Computed values

With PET-OMat-S+D3(BJ) (machine-learned potential), we obtain for a monoclinic hafnia(001) slab (d$_{slab}$ = 7.9 Å) (remark: doubtful: the cells may differ in a second way, such as a distortion that only some of them made, so their differences needn't come from the stated change) a surface energy σ of 1.7 J m-2. Calculations on hexagonal ordered InTe$_{0.5}$Se$_{0.5}$ (P6$_{3}$mc, No. 186) with LDA (remark: doubtful: the gap is so narrow that the bands may be crossed or inverted) yield a calculated band gap E$_{g}$ of 0.1 eV. With PBEsol, we obtain for PbZr3O8 (Cmmm) a m$_{e}$* of 0.47 m0. With PBE, we obtain for the (11-20) surface of Al2AsP (P3m1) (5.9 Å film) an ionisation energy of 5.7 eV.